The reaction C2H6ClOSi* + H* → C2H7ClOSi at a full inhibitor layer of dichlorodimethylsilane (bound by SiMe2Cl2 + H* → SiC2H6Cl* + HCl; 3.3 per nm²) on amorphous HfO2 surface with an OH density of 6.7 nm⁻² (1.19 nm² supercell) was studied in transition-state theory on r²SCAN+rVV10 (remark: this method missed its lab check on layers' densities and losses; one patch of a glass that a learned potential made), where its −kB d ln k_des/d(1/T) of the gaseous product at 250 °C equals 0.84 eV, its log10 of the prefactor of desorption of the gaseous product in s⁻¹ at 250 °C equals 18.3 and its log10(k_des/s⁻¹) of the gaseous product at 250 °C equals 10.3.